Calculated properties

crystal  symmetry  theory  formation energy from the elements [eV atom⁻¹]
B11 TiAu  P4/nmm  rVV10  -0.4